compound	space group	functional	remark	mh* (harmonic average over directions) [mₑ]
NaLiMnBr2Cl2	Pm	r²SCAN	doubtful	2.434